First-principles data

According to TASK on r2SCAN geometries, 3C-SiC (space group F-43m) doped with 1.5×10²¹ cm⁻³ Al occupying 3.12% of the C sites (regularly spaced neutral dopants, constrained to the pristine r2SCAN cell, no SO coupling) (remark: not checked against measurements; the valence band edge is ill-defined) has a calculated mean energy of the second-lowest majority-spin impurity band in the gap (above the valence band edge) of 1.10 eV, a calculated bottom of the second-lowest majority-spin impurity band in the gap (above the valence band edge) of 0.99 eV, a calculated top of the second-lowest majority-spin impurity band in the gap (above the valence band edge) of 1.27 eV, a filling of the second-lowest majority-spin impurity band in the gap of 100 %, a share on Al of the second-lowest majority-spin impurity band in the gap of 19 % and a fraction of the second-lowest majority-spin in-gap impurity band localized on the neighbors of Al of 28 %.
According to r2SCAN, an In atom (bonded to 6 O; 2.71 Å from the defect) at interstitial H (charge -1; as a hydroxyl; nearest metals Ga at 2.4 Å, Zn at 2.5 Å, Zn at 2.6 Å, In at 2.7 Å and In at 2.8 Å) in amorphous InGaZnO4 (cooled at 3 K/ps) (remark: such values missed their lab check, which had only other elements; a learned potential made the glass; metals trap two of the electrons, and in HSE06 such forms are almost never as stable as charge +1; includes a lasting rearrangement of the glass) has a ¹¹⁵In NMR quadrupolar coupling parameter C_Q of 108 MHz and a quadrupole asymmetry parameter η of 0.20.
According to ωB97M-V/SMD//B3LYP-D4 with no outer waters, the aqueous conversion of [CeF5(H2O)2]⁻ (pentagonal bipyramidal, singlet) to [CeF5(H2O)]⁻ (octahedral, singlet) (equation balanced using liquid H2O) (remark: not checked against measurements) has a change in standard Gibbs free energy at 25 °C of -8.5 kJ mol⁻¹.
At the ωB97M-V//ωB97X-D3(BJ) level, the gas-phase dissociative ionization e⁻ + Ga(C5Me5)Me2 → GaMe2⁺ + C5Me5 + 2 e⁻ (remark: not checked against measurements) shows a minimum energy thermochemically required for the reaction at 0 K of 8.56 eV.
According to r2SCAN-D4//ωB97X-D3(BJ), the exchange reaction WF6(g) + AlH(CH3)2(g) → WHF5(g) + Al(CH3)2F(g) (remark: not checked against measurements) has a 298 K enthalpy of the transition structure for elementary step 1 of 2 on the singlet PES relative to infinitely separated reactants of -5.5 kJ mol⁻¹.
According to r2SCAN, Zr replacing Ga in ordered Ga0.125Al0.875N (Cm, No. 8) (alloy with ordered site occupancies) has a nearest-neighbour Zr–N distance, charge state +1 of 2.05 angstrom and an off-centre displacement of the Zr atom at charge +1 of 0.07 angstrom.
According to HSE06 on r2SCAN+rVV10 geometries, Ba:HfO2 in the antipolar Pbca phase, 3.12 cation% Ba, with compensating V_O on 1.56% of O sites (εxx = εyy = +2% referred to the polar phase's (111) plane, this phase's own lowest-energy orientation, one SQS realization, Hf31BaO63) (remark: not checked against measurements) has a highest occupied state relative to that of the polar Pca2_1 film (anion alignment) of -0.03 eV and a conduction band edge relative to that of the polar Pca21 film, with levels aligned at the anions of 0.13 eV.
According to vdW-DF2, HBr on the bare rhodium (111) surface (molecularly adsorbed at 1.01 per nm²) (remark: the same calculation in r2SCAN+rVV10 missed its lab check; at best metastable, as a reacted form is lower in r2SCAN+rVV10) has an energy of adsorption, negative when adsorption is favorable of -0.27 eV.
At the HISS level, V_O + H near the interface of a-HfO2 on a-SiO2 (1.2 angstroms inside the HfO2 (amorphous) from interface 1) (remark: one site in one model; the passivant doesn't stay bonded at the defect; includes a wider rearrangement of the stack; the same calculation in HSE06 missed its lab check) shows a (+3/+1) charge transition level above the VBM of amorphous HfO2 of 3.57 eV.
According to transition-state theory on rev-vdW-DF2//r2SCAN+rVV10, the reaction HfCl4 → HfCl3* + Cl* at a full inhibitor layer of pyrrole (bound by pyrrole → C4H4N* + ½ H2; 4.0 per nm²), less one molecule per cell, on clean (111) facet of Cu (1.48 nm² surface unit cell, gas-phase pressure of 10 Pa) (remark: not checked against measurements; an unconfirmed saddle; the inhibitors move aside, over an unknown barrier; with estimated vibrations) has an Ea(from adsorbed state, 250 °C) in the Arrhenius rate law of 1.14 eV, a lg(k/s⁻¹) for the reaction starting from the adsorbed state, 250 °C of 2.1, a log10 of the back-reaction rate constant in s⁻¹ at 250 °C of 5.7 and a log₁₀ of the forward reaction rate per surface site (s⁻¹) at 250 °C, back reaction ignored of 2.1.
At the r2SCAN+rVV10 level, a free-standing (110) slab of tetragonal (P42/nmc) ZrO2 with 6 cation layers (indices for (a, b, c) = (3.6, 3.6, 5.2) Å, 1 HCl(ads) per 26 Å² on each side) (remark: not checked against measurements; the film left that phase as it relaxed, and what it became depends on the search; sensitive to the arrangement of H; the k-mesh can miss a band edge) shows an IP (average of both sides) of 7.87 eV, a depth of the conduction band minimum below the vacuum level, averaged over both faces of 4.02 eV and a calculated energy gap (counting any surface states) of 3.84 eV.
At the HISS level, O interstitial in 1:2:1 (In:Ga:Zn) amorphous In-Ga-Zn oxide (at a site where it rests at charge 0 as a peroxide ion, with O bonded to In at 2.14 Å, In at 2.20 Å, and O bonded to Zn at 2.01 Å, Zn at 2.21 Å, In at 2.25 Å) (remark: a learned potential made the glass; not checked against measurements, and a related check on crystals missed; a single hole may be bound too weakly; one site in one model) shows a correlation energy U of -1.56 eV.